| Formula | Case | Method | Remark | a_iso(¹⁷O) [MHz] | Anisotropic ¹⁷O hyperfine coupling constant b (A∥ = a + 2b) [MHz] | ¹⁷O NQCC [MHz] | Voronoi atomic spin population ρ [electrons] |
|---|---|---|---|---|---|---|---|
| baddeleyite-type HfO₂ | complex formed by Ti incorporated on the Hf sublattice and Y incorporated on the Hf sublattice (TiHf–YHf), charge 0, spin 1/2, about C1 symmetry, nucleus: O with 3 Hf at 2.04 to 2.15 Å, 2.69 Å from the atom with the most spin | PBEsol on HSE06 geometries | a lower, rearranged state exists | -3.30 | -8.30 | -0.47 | 0.052 |